Computed values

formula & case & method & remark & intrinsic coercive field from the path's steepest slope (forward) [MV/cm] & intrinsic coercive field from the path's steepest slope (backward) [MV/cm] \\
\hline
wurtzite AlN with Y on 33.3% of the cation sites & (0001) film at +2% biaxial strain, one quasi-random Al32Y16N48 cell, uniform polarization reversal through the layered hexagonal structure & DFT-LDA & the same calculation in r2SCAN+rVV10 missed its lab check; real films switch at far lower fields & 20.5 & 20.6 \\
Zn0.67Mg0.33O (wurtzite), La content 8.33% of cation sites, compensating cation vacancies 4.17% of cation sites & stress-free, one quasi-random Zn26Mg16La4O48 cell, uniform polarization reversal through the layered hexagonal structure & r²SCAN+rVV10 & this method missed its lab check; includes an atom's hop to another site; real films switch at far lower fields & 13.3 & 15.5 \\
polar orthorhombic (Pca21) ZrO2 with Er on 6.25% of the cation sites and compensating vacancies on 1.56% of the O sites & (001) film at +2% biaxial strain, one quasi-random Zr30Er2O63 cell, uniform polarization reversal with the polar and spacer layers swapping roles & r2SCAN meta-GGA & the same calculation in r2SCAN+rVV10 missed its lab check; probably an upper bound; real films switch at far lower fields & 26.5 & 24.0 \\
La- and H-doped o-HfO2 (Pca2₁), La on 3.12% of cation sites and H on 1.56% of anion sites & stress-free, one quasi-random Hf31LaO63H cell, uniform polarization reversal through the tetragonal structure & r²SCAN+rVV10 & this method missed its lab check; real films switch at far lower fields & 18.8 & 17.0 \\
wurtzite-type AlN with beryllium substituted on 8.33% and germanium on 8.33% of the cation sites & stress-free, one quasi-random Al40Be4Ge4N48 cell, uniform polarization reversal through the layered hexagonal structure & DFT (PBEsol) & the same calculation in r2SCAN+rVV10 missed its lab check; real films switch at far lower fields & 26.6 & 27.2 \\
Be-doped wurtzite ZnO with Be on 8.33% of cation sites & (0001) film at -1% biaxial strain, one quasi-random Zn44Be4O48 cell, uniform polarization reversal through the layered hexagonal structure & r2SCAN meta-GGA & the same calculation in r2SCAN+rVV10 missed its lab check; real films switch at far lower fields & 34.4 & 35.0 \\
polar Pca2₁ HfO2 containing Be on 3.12% of cation sites together with compensating O-site vacancies on 1.56% of O sites & (001) film at -2% biaxial strain, one quasi-random Hf31BeO63 cell, uniform polarization reversal through the tetragonal structure & r2SCAN meta-GGA & the same calculation in r2SCAN+rVV10 missed its lab check; the tetragonal structure is distorted; real films switch at far lower fields & 15.3 & 13.8 \\
Ti-doped polar orthorhombic Hf0.5Zr0.5O2 (Pca2₁) with Ti on 12.5% of cation sites & (111) film at +2% biaxial strain, one quasi-random Hf14Zr14Ti4O64 cell, uniform polarization reversal with oxygen crossing the cation planes, through Pbcm & r2SCAN meta-GGA & the same calculation in r2SCAN+rVV10 missed its lab check; real films switch at far lower fields & 13.5 & 14.5 \\
polar Pca2₁ HfO2 containing Y on 12.5% of cation sites together with compensating O-site vacancies on 3.12% of O sites & (001) film at 0% biaxial strain, one quasi-random Hf28Y4O62 cell, uniform polarization reversal through the tetragonal structure & r²SCAN+rVV10 & this method missed its lab check; the tetragonal structure is distorted; real films switch at far lower fields & 11.1 & 8.6 \\
Sr-doped polar orthorhombic (Pca2_1) HfO2 with Sr on 3.12% of cation sites, compensating vacancies on 1.56% and uncompensated vacancies on 3.12% of the O sites & stress-free, one quasi-random Hf31SrO61 cell, uniform polarization reversal with oxygen crossing the cation planes, through Pbcm & r2SCAN meta-GGA & the same calculation in r2SCAN+rVV10 missed its lab check; real films switch at far lower fields & 18.9 & 17.9 \\
Ca- and Ta-codoped o-ZrO2 (Pca2₁), Ca at 6.25% and Ta at 12.5% of the cation sublattice & stress-free, one quasi-random Zr26Ta4Ca2O64 cell, uniform polarization reversal with oxygen crossing the cation planes, through Pbcm & r²SCAN+rVV10 & this method missed its lab check; real films switch at far lower fields & 14.3 & 17.0 \\
wurtzite Zn0.67Mg0.33O with Si on 4.17% of the cation sites and compensating vacancies on 4.17% of the cation sites & stress-free, one quasi-random Zn28Mg16Si2O48 cell, uniform polarization reversal through the layered hexagonal structure & DFT (PBEsol) & the same calculation in r2SCAN+rVV10 missed its lab check; real films switch at far lower fields & 12.7 & 11.6 \\
polar orthorhombic (Pca21) Hf0.5Zr0.5O2 & (101) film at -1% biaxial strain, one quasi-random Hf16Zr16O64 cell, uniform polarization reversal through the tetragonal structure & DFT (PBEsol) & the same calculation in r2SCAN+rVV10 missed its lab check; real films switch at far lower fields & 14.3 & 14.4 \\
wurtzite-type GaN with beryllium substituted on 25% and silicon on 25% of the cation sites & stress-free, one quasi-random Ga24Be12Si12N48 cell, uniform polarization reversal through the layered hexagonal structure & DFT (PBEsol) & the same calculation in r2SCAN+rVV10 missed its lab check; real films switch at far lower fields & 39.5 & 40.7 \\
polar orthorhombic (Pca21) HfO2 with Gd on 12.5% of the cation sites and compensating vacancies on 3.12% of the O sites & (001) film at +2% biaxial strain, one quasi-random Hf28Gd4O62 cell, uniform polarization reversal with oxygen crossing the cation planes, through Pbcm & DFT-LDA & the same calculation in r2SCAN+rVV10 missed its lab check; real films switch at far lower fields & 18.6 & 27.7 \\
polar Pca2₁ Hf0.5Zr0.5O2 containing Lu on 6.25% of cation sites together with compensating O-site vacancies on 1.56% of O sites & (111) film at -2% biaxial strain, one quasi-random Hf15Zr15Lu2O63 cell, uniform polarization reversal with the polar and spacer layers swapping roles & r2SCAN meta-GGA & the same calculation in r2SCAN+rVV10 missed its lab check; real films switch at far lower fields & 8.8 & 7.5 \\
ZnO (wurtzite), Al content 12.5% of cation sites, compensating cation vacancies 6.25% of cation sites & stress-free, one quasi-random Zn39Al6O48 cell, uniform polarization reversal through the layered hexagonal structure & r2SCAN meta-GGA & the same calculation in r2SCAN+rVV10 missed its lab check; real films switch at far lower fields & 16.2 & 14.5 \\
Y-doped wurtzite AlN with Y on 8.33% of cation sites & (0001) film at +2% biaxial strain, one quasi-random Al44Y4N48 cell, uniform polarization reversal through the layered hexagonal structure & DFT (PBEsol) & the same calculation in r2SCAN+rVV10 missed its lab check; real films switch at far lower fields & 23.8 & 23.8 \\
polar orthorhombic (Pca21) HfO2 with Sc on 6.25% of the cation sites and compensating vacancies on 1.56% of the O sites & (111) film at -2% biaxial strain, one quasi-random Hf30Sc2O63 cell, uniform polarization reversal with the polar and spacer layers swapping roles & r2SCAN meta-GGA & the same calculation in r2SCAN+rVV10 missed its lab check; real films switch at far lower fields & 13.1 & 12.2 \\
polar orthorhombic (Pca21) HfO2 with Y on 9.38% of the cation sites and V on 9.38% of the cation sites & stress-free, one quasi-random Hf26Y3V3O64 cell, uniform polarization reversal through the tetragonal structure & DFT-LDA & the same calculation in r2SCAN+rVV10 missed its lab check; real films switch at far lower fields & 18.7 & 12.3 \\
wurtzite-type GaN with strontium substituted on 12.5% and hafnium on 12.5% of the cation sites & stress-free, one quasi-random Ga36Sr6Hf6N48 cell, uniform polarization reversal through the layered hexagonal structure & r²SCAN+rVV10 & this method missed its lab check; real films switch at far lower fields & 29.2 & 28.5 \\
wurtzite-type GaN with magnesium substituted on 12.5% and tin on 12.5% of the cation sites & stress-free, one quasi-random Ga36Mg6Sn6N48 cell, uniform polarization reversal through the layered hexagonal structure & r2SCAN meta-GGA & the same calculation in r2SCAN+rVV10 missed its lab check; real films switch at far lower fields & 33.2 & 33.2 \\
Sn-doped polar orthorhombic Hf0.5Zr0.5O2 (Pca2₁) with Sn on 6.25% of cation sites & (001) film at -2% biaxial strain, one quasi-random Hf15Zr15Sn2O64 cell, uniform polarization reversal through the tetragonal structure & DFT (PBEsol) & the same calculation in r2SCAN+rVV10 missed its lab check; real films switch at far lower fields & 14.3 & 15.0 \\
polar Pca2₁ Hf0.5Zr0.5O2 containing Be on 3.12% of cation sites together with compensating O-site vacancies on 1.56% of O sites & (111) film at -2% biaxial strain, one quasi-random Zr16Hf15BeO63 cell, uniform polarization reversal with oxygen crossing the cation planes, through Pbcm & r2SCAN meta-GGA & the same calculation in r2SCAN+rVV10 missed its lab check; real films switch at far lower fields & 15.4 & 16.7 \\